MnAlW2O8 (space group #2); DFT-r2SCAN; mean spins with what they induce (Mn): 4.81 μB
NiIr5 (space group Cmmm); DFT-r2SCAN; mean spins with what they induce (Ni): 1.11 μB
ZnPdRh2O6 (space group #65); DFT-r2SCAN; mean spins with what they induce (Rh): 0.83 μB
KYVBr6 (space group #163); r2SCAN+U+rVV10; mean spins with what they induce (V): 3 μB
La3Co2Sn3 (space group #12); DFT-r2SCAN; mean spins with what they induce (Co): 0.37 μB
perovskite rubidium manganese trifluoride; r2SCAN+U; mean spins with what they induce (Mn): 5 μB
CuMn5Cl12 (space group C2/m); r2SCAN+U+rVV10; mean spins with what they induce (Cu): 1 μB
Li2NiMn(PO4)2 (space group #11); r2SCAN+U; mean spins with what they induce (Ni): 2 μB; mean spins with what they induce (Mn): 5 μB
BaNiRuAs2 (space group #119); DFT-r2SCAN; mean spins with what they induce (Ni): 0.52 μB
BaSr2IrO6 (space group #14); DFT-r2SCAN; mean spins with what they induce (Ir): 3 μB
La2TiVS6 (space group #14); DFT-r2SCAN; mean spins with what they induce (V): 3 μB
Cs2Li2CoO4 (space group #2); r2SCAN+U; mean spins with what they induce (Co): 5 μB
Ba2AgTeO6 (space group I4/m); DFT-r2SCAN; mean spins with what they induce (Ag): 1 μB
YNi(SO4)(OH)3 (space group #62); r2SCAN+U; mean spins with what they induce (Ni): 2 μB
Rb3Gd(BO3)2 (space group P-3m1); DFT-r2SCAN; mean spins with what they induce (Gd): 7 μB
LaCoB5O10 (space group P21/c); r2SCAN+U; mean spins with what they induce (Co): 3 μB
Ti3Fe4Si4 (space group #71); DFT-r2SCAN (remark: With all its spins parallel, the crystal lies 8.9 meV per spin above this order in r2SCAN, which is far less than in the model. So its spins don't follow the model, and none of these values can be relied on); mean spins with what they induce (Fe): 1.82 μB
Ta2Ni3Al (space group #194); DFT-r2SCAN; mean spins with what they induce (Ta): 0.65 μB; mean spins with what they induce (Ni): 0.33 μB
Zr2NbGa2 (space group #127); DFT-r2SCAN (remark: With all its spins parallel, the crystal lies 14 meV per spin above this order in r2SCAN, which is far less than in the model. So its spins don't follow the model, and none of these values can be relied on); mean spins with what they induce (Nb): 1.09 μB
C15 TiCo2; DFT-r2SCAN; mean spins with what they induce (Co): 1.02 μB
SrMnF6 (space group #163); r2SCAN+U; mean spins with what they induce (Mn): 3 μB
KCdMnCl5 (space group #15); r2SCAN+U+rVV10; mean spins with what they induce (Mn): 5 μB
Ba2PaWO6 (space group #225); DFT-r2SCAN; mean spins with what they induce (W): 2.87 μB
YFeGe2O7 (space group C2/m); r2SCAN+U; mean spins with what they induce (Fe): 5 μB
CrTiN (space group #129); DFT-r2SCAN (remark: With all its spins parallel, the crystal lies 181 meV per spin above this order in r2SCAN, which is far less than in the model. So its spins don't follow the model, and none of these values can be relied on; may be wrong, to judge by measurements); mean spins with what they induce (Cr): 1.83 μB
CaYMg (space group #107); DFT-r2SCAN; mean spins with what they induce (Y): 0.51 μB
HfCoSi (space group #62); DFT-r2SCAN; mean spins with what they induce (Co): 0.81 μB
LaCoZn2Ga (space group #123); DFT-r2SCAN; mean spins with what they induce (Co): 0.87 μB
Ag2MnSnS4 (space group #121); DFT-r2SCAN; mean spins with what they induce (Mn): 5 μB
TcI2Cl2 (space group Immm); r2SCAN+rVV10; mean spins with what they induce (Tc): 2 μB
Rb2NbI2Cl4 (space group Fmmm); r2SCAN+rVV10; mean spins with what they induce (Nb): 1 μB
Ca2FeSbO6 (space group P21/c); r2SCAN+U; mean spins with what they induce (Fe): 5 μB